crystal  system  method  remark  thermochemical threshold at 0 K [eV]
gas-phase DEA channel GeF3(OH) + e⁻ → GeF3 + OH⁻  -  CCSD(T)//ωB97X-D3(BJ)  not checked against measurements  2.79
the gas-phase dissociative electron attachment e⁻ + BF3(SMe2) → BF2(SMe2)⁻ (as loosely held pieces) + F  -  CCSD(T)//ωB97X-D3(BJ)  not checked against measurements  6.24
gas-phase dissociative electron attachment e⁻ + ZnEt(NHMe) → Zn(NHMe) + C2H5⁻  -  ωB97M-V//ωB97X-D3(BJ)  not checked against measurements  3.23
gas-phase dissociative electron attachment e⁻ + α-terpinene → C7H9 (SMILES CC1=CC=[C]CC1) + iPr⁻  parent molecule: 1-isopropyl-4-methyl-1,3-cyclohexadiene  B2GP-PLYP-D3(BJ)//ωB97X-D3(BJ)  not checked against measurements  4.60
electron-impact ion-pair formation from gas-phase Pt(CO)2(NH3) producing Pt(CO)2⁻ and NH3⁺  -  ωB97M-V//ωB97X-D3(BJ)  not checked against measurements  9.74
gas-phase ion-pair formation e⁻ + SnMe3(CH2tBu) → SnMe3⁻ + CH2tBu⁺ (rearranged) + e⁻  -  PBE0-D3(BJ)//ωB97X-D3(BJ)  not checked against measurements  7.71
gas-phase dissociative electron attachment e⁻ + TiCl2(OtBu) → TiCl2 + OtBu⁻  -  PBE0-D3(BJ)//ωB97X-D3(BJ)  not checked against measurements  2.91
gas-phase dissociative electron attachment e⁻ + Ta(allyl)Cl4 → TaCl4⁻ + allyl  -  ωB97M-V//ωB97X-D3(BJ)  not checked against measurements; a ground state's spin is unsure  -0.08
the gas-phase dissociative electron attachment e⁻ + AlF(NH2)2 → AlF(NH2)⁻ + NH2  -  PBE0-D3(BJ)//ωB97X-D3(BJ)  not checked against measurements  3.04
dissociative attachment process e + V(SiH3)Cl3 → Cl⁻ + V(SiH3)Cl2 in the gas phase  -  CCSD(T)//ωB97X-D3(BJ)  not checked against measurements; some of this molecule's thresholds have a large triples correction  0.11
gas-phase dissociative ionization e⁻ + W(CO)5(NCMe) → W(CO)5⁺ + MeCN + 2 e⁻  NCMe: acetonitrile  B2GP-PLYP-D3(BJ)//ωB97X-D3(BJ)  not checked against measurements  10.04
gas-phase dissociative ionization e⁻ + AlCl2(NHtBu) → AlCl(NHtBu) + Cl⁺ + 2 e⁻  -  B2GP-PLYP-D3(BJ)//ωB97X-D3(BJ)  not checked against measurements  17.90
electron-impact fragmentation of SbFBr gas into the cation SbF⁺ and the atomic anion Br⁻  -  ωB97M-V//ωB97X-D3(BJ)  not checked against measurements  8.06
the gas-phase dissociative electron attachment e⁻ + WBr5 → WBr4⁻ + Br  -  ωB97M-V//ωB97X-D3(BJ)  not checked against measurements  -0.66
gas-phase dissociative ionization e⁻ + ZnF(acac) → Zn(acac) + F⁺ + 2 e⁻  acac: acetylacetonato  ωB97M-V//ωB97X-D3(BJ)  not checked against measurements  22.76
the gas-phase dissociative electron attachment e⁻ + ReO3F → ReO3 + F⁻  -  ωB97M-V//ωB97X-D3(BJ)  not checked against measurements  2.01